| Compound | Symmetry | Case | Theory | Remark | Result |
|---|---|---|---|---|---|
| quartz (silicon dioxide) | P3_221 | O interstitial neighboring an O interstitial, defect charge of -2 | DFT (r2SCAN) | such values missed their lab check | initial-state O 1s binding-energy shift from the perfect crystal (one atom 2.9 Å from the defect's centre) -1.56 eV; initial-state O 1s binding-energy shift from the perfect crystal (one atom 3.1 Å from the defect's centre) -2.99 eV; initial-state O 1s binding-energy shift from the perfect crystal (one atom 3.3 Å from the defect's centre) -2.59 eV; initial-state O 1s binding-energy shift from the perfect crystal (one atom 3.4 Å from the defect's centre) -2.20 eV; initial-state O 1s binding-energy shift from the perfect crystal (one atom 3.5 Å from the defect's centre, the 3rd highest in value of 3 sorts there) -2.32 eV; initial-state O 1s binding-energy shift from the perfect crystal (one atom 3.5 Å from the defect's centre, the 2nd highest in value of 3 sorts there) -1.97 eV |
| HZO | Pc | La dopant on a Hf site, polar orthorhombic, layer-by-layer Hf/Zr ordering on (001), defect charge -1 | DFT (r2SCAN) | such values missed their lab check | initial-state O 1s binding-energy shift from the perfect crystal (one atom 2.2 Å from the defect's centre) -0.42 eV; initial-state O 1s binding-energy shift from the perfect crystal (one atom 2.3 Å from the defect's centre) -0.34 eV; initial-state O 1s binding-energy shift from the perfect crystal (mean over 2 atoms 2.4 Å from the defect's centre, the 3rd highest in value of 3 sorts there) -0.41 eV; initial-state O 1s binding-energy shift from the perfect crystal (one atom 2.4 Å from the defect's centre, the 2nd highest in value of 3 sorts there) -0.33 eV; initial-state O 1s binding-energy shift from the perfect crystal (one atom 2.4 Å from the defect's centre, the highest in value of 3 sorts there) -0.24 eV; initial-state O 1s binding-energy shift from the perfect crystal (one atom 2.5 Å from the defect's centre) -0.36 eV |